Simulation summary

Q: What does GGA-PBE give for orthorhombic Zr12Mn5Bi [Immm]?
A: The net magnetic moment is 0.02 μB/atom.

Task: estimate the GGA-PBEsol result for Fe2InO4 [R-3m] (spins ferromagnetic).
Answer: net magnetic moment 1.29 μB/atom

Task: estimate the GGA-PBE result for orthorhombic La3Ni8Si6 [Fmmm].
Answer: net magnetic moment 0.00 μB/atom

Task: estimate the LDA result for Co2SSe [P4mm].
Answer: net magnetic moment 0.00 μB/atom

Task: estimate the LDA result for trigonal TiCrNb2N4 [P3m1] (2.5 GPa).
Answer: net magnetic moment 0.22 μB/atom

Task: estimate the GGA-PBE result for AlB2-type CrB2 (remark: not the ground state).
Answer: net magnetic moment 0.19 μB/atom

Q: What does TPSS give for H4CoO2BrCl [Cm] (spins ferromagnetic)?
A: The net magnetic moment is 0.33 μB/atom.

Q: What does GGA-PBE give for orthorhombic MnCo2Ni [Pmma] (+2% uniaxial deformation along [010])?
A: The net magnetic moment is 1.36 μB/atom.